Computed values

compound	symmetry	system	measured	theory	remark	result
orthorhombic Ca2CdO3	#71	-	-	GGA-PBEsol	doubtful	mean electronic relative permittivity 4.944; long-wavelength refractive index (mean over directions) 2.224
tetragonal Nb2Al3	#83	in the Zr2Al3 lattice	-	r²SCAN	-	calculated band gap 0.00 eV
rhombohedral In3Ga4P4As3	#160	-	-	PET-MAD-S 1.6 (machine-learned potential)	-	elastic constant C44 31.61 GPa; Poisson's ratio (Hill average) 0.271; Vickers hardness (empirical estimate) 5.379 GPa
rhombohedral ordered Zn0.5Hg0.5TiO3	#146	-	-	AM05	-	mean electronic relative permittivity 6.528; long-wavelength refractive index (mean over directions) 2.555; birefringence (extraordinary less ordinary index) -0.200
monoclinic RbC2N2Br	#12	biaxial ε_∥ = -2.25%, (001) plane	-	WC	doubtful	calculated smallest direct gap 5.386 eV
tetragonal Ba2CuN2	#139	-	-	GGA-PBEsol	-	volume 20.6 Å³ per atom
rhombohedral MgGa2HfO6	#146	-1.2% strain applied along the [11-20] axis	-	r²SCAN	-	energy relative to the unstrained cell 1.103 meV/atom; uniaxial stress, positive in tension -2.782 GPa
monoclinic BeMn3Se4	#8	-	-	LDA	-	largest spin moment on one atom 3.860 μB
trigonal LaCuS2	#156	shear strain of +1.5% between the [0001] and [1-100] directions	-	GGA-PBEsol	without LO-TO splitting	top optical phonon 326 cm⁻¹
Ga2TeSe	R-3m	+1.5% shear strain between [11-20] and [1-100]	-	GGA-PBEsol	-	mean distance to the nearest neighbour 2.768 Å; shortest distance from Ga to its first shell of neighbours 2.738 Å; longest distance from Ga to its first shell of neighbours 2.879 Å
orthorhombic Ga3BP3Sb	#38	in the Al3BP3Sb lattice	-	GGA-PBEsol	-	lowest optical phonon at the zone centre (negative if imaginary) 75.44 cm⁻¹
orthorhombic Zr2TiNb6	#69	pressure: 3 GPa	-	r²SCAN	-	lattice constant a 4.705 Å; lattice constant b 10.05 Å; lattice constant c 14.19 Å; density 7.801 g/cm³; mean distance to the nearest neighbour 2.800 Å; shortest distance from Ti to its first shell of neighbours 2.937 Å
rhombohedral La3BiO6	#148	-	-	r²SCAN	-	energy of formation -3.06 eV per atom
monoclinic NbIr	#11	-	-	GGA-PBEsol	-	resistivity at 300 K 22.8 μΩ cm
rhombohedral Sb4Se3	#166	pressure: 3 GPa	-	PET-OMat-S+D3(BJ) (machine-learned potential)	without LO-TO splitting	top optical phonon 195 cm⁻¹
tetragonal Ag4TiTe4	#121	(110) in-plane biaxial strain of -4.5%, no out-of-plane cell relaxation	-	GGA-PBEsol	without LO-TO splitting	top optical phonon 279 cm⁻¹
cubic NbCo4Ga	#216	-	-	PET-OMat-S (machine-learned potential)	-	lowest optical phonon at the zone centre (negative if imaginary) -63.37 cm⁻¹
trigonal ordered Mg0.25Cd0.75S0.75Se0.25	#156	pressure: 1 GPa	-	r²SCAN	-	lowest optical phonon at the zone centre (negative if imaginary) 31.41 cm⁻¹; mean electronic relative permittivity 5.136; long-wavelength refractive index (mean over directions) 2.266
thortveitite-type Sc2Ge2O7	-	biaxial ε_∥ = -1.5%, (100) plane	unstrained Sc2Ge2O7 (C2/m): refractive index 1.847	r²SCAN	-	mean electronic relative permittivity 3.587; long-wavelength refractive index (mean over directions) 1.894
monoclinic AsSeCl	#12	pressure: 3 GPa	-	rVV10	-	lowest optical phonon at the zone centre (negative if imaginary) 68.27 cm⁻¹
tetragonal BaCdCu2Zn	#119	-	-	r²SCAN	-	lowest optical phonon at the zone centre (negative if imaginary) 78.64 cm⁻¹
tetragonal Zr4PdAg3	#123	-	-	r²SCAN	-	density of states within about 0.2 eV of the Fermi level 0.980 states/eV per atom
InSb3Se2Te4	R3m	-	-	HSE06+D3(BJ)	-	calculated smallest direct gap 0.445 eV
Ga2B4As3Sb3	P3m1	+2% biaxial strain in the (0001) plane	-	PET-OMat-S (machine-learned potential)	-	energy relative to the unstrained cell 8.963 meV/atom; mean in-plane stress, positive in tension 3.579 GPa
monoclinic ordered Zn0.5Hg0.5Se0.5Te0.5	#8	-	-	r²SCAN	-	volume 28.9 Å³ per atom
coesite (SiO2)	-	biaxial ε_∥ = +1%, (010) plane	unstrained SiO2 (amorphous, fused silica): band gap 8.9 eV	GGA-PBEsol	-	calculated band gap 5.49 eV
Ag8CuNi	Cmmm	+3% biaxial strain in the (001) plane	-	PET-OMAD-S (machine-learned potential)	without LO-TO splitting	top optical phonon 204 cm⁻¹
Mg4SnS5	Immm	-	-	MS1	-	energy of formation -1.24 eV per atom
rock-salt TiC	#225	-0.75% strain applied along the [001] axis	-	PET-MAD-S 1.6 (machine-learned potential)	-	lowest optical phonon at the zone centre (negative if imaginary) 464.5 cm⁻¹
cubic RaTiO3	#221	-	-	PBEsol+U	-	mean electronic relative permittivity 6.237; long-wavelength refractive index (mean over directions) 2.497; birefringence (extraordinary less ordinary index) 0.000
rhombohedral LuCdPO	#166	-	-	MACE-MPA-0 (machine-learned potential)	-	elastic constant C44 48.85 GPa; Poisson's ratio (Hill average) 0.333; longitudinal speed of sound in a polycrystal 4.669 km/s; transverse speed of sound in a polycrystal 2.337 km/s; elastic Debye temperature 298.8 K
hexagonal Hf2Nb2Al3	#191	-	-	GGA-PBEsol	-	volume 17.5 Å³ per atom